DFT-LDA gives Sb_Se (next to 1 Sn and 2 Ta) in vanadium tin tantalum selenide VSn₂TaSe₈ (space group P2/m, monoclinic) (1 in every 16 substituted) a DOS near EF (about ±0.4 eV) of 0.503 states/eV per atom, a spin polarization near EF of 36.70 %, a net spin magnetization integrated over the cell of 2.317 μ_B and a maximum site-projected spin moment of 1.221 μ_B.
PBEsol+DMFT predicts that Sc_Nb in niobium(II) sulfide (space group P3m1, trigonal) (1 in every 18 substituted) has a largest long-lived d-shell local moment in the paramagnetic state of 0.131 μ_B and a maximum instantaneous local moment of a d shell of 1.721 μ_B.
HSE06 hybrid DFT predicts that the niobium vanadium molybdenum silicide NbVMoSi (space group Ama2, orthorhombic) has an atomic volume of 14.5 Å3/atom.
r2SCAN meta-GGA gives the Ta-Mo compound TaMo₄ (space group I4/mmm, tetragonal) a unit-cell parameter a of 3.172 Å and a cell parameter along the c axis of 15.95 Å.
TM predicts that the silver manganese titanium sulfide AgMnTiS₄ (space group Imma, orthorhombic) has a DOS near EF (about ±0.4 eV) of 0.422 states/eV per atom and a maximum site-projected spin moment of 3.240 μ_B.
TASK gives neutral Te_S in Ge1 In2 S1 Te2 (space group P3m1, trigonal) (supercell of 24 atoms) a DOS near EF (about ±0.4 eV) of 0.272 states/eV per atom.
r2SCAN meta-GGA predicts that Ca4H6BrCl (space group C2/m) has an atomic volume of 14.6 Å3/atom.
HISS gives neutral V_Ti (next to 4 O) in C1 O4 Ti8 (space group P4̄m2, tetragonal) (supercell of 26 atoms) a DOS near EF (about ±0.4 eV) of 0.428 states/eV per atom.